Simulation summary

Crystal & System & Functional & Remark & Result \\
\hline
a-InGaZnO (In:Ga:Zn = 1:3:2) & In atom (bonded to 6 O; 3.77 Å from the defect) at an O vacancy holding one H (charge +1; as H on metal; the missing O was bonded to 1 In and 3 Ga; nearest metals Ga at 1.6 Å, Ga at 2.3 Å, In at 2.4 Å, Ga at 2.5 Å and Ga at 3.1 Å) & r2SCAN & such values missed their lab check, which had only other elements; a learned potential made the glass & quadrupole coupling C_Q of ¹¹⁵In 152 MHz; field-gradient asymmetry η 0.38 \\
amorphous In-Ga-Zn oxide (In:Ga:Zn = 5:1:6) & In atom (bonded to 5 O at 2.03 to 2.32 Å), defect-free, quenched sample 2 & LAK on r2SCAN geometries & such values missed their lab check, which had only other elements; a learned potential made the glass & quadrupole coupling C_Q of ¹¹⁵In -247 MHz \\
a-InGaZnO$_{4}$ obtained at a quenching rate of 3 K ps⁻¹ & In atom (bonded to 6 O at 1.99 to 2.52 Å), defect-free quenched configuration #8 & HSE06 on r2SCAN geometries & such values missed their lab check, which had only other elements; a learned potential made the glass & quadrupole coupling C_Q of ¹¹⁵In -383 MHz \\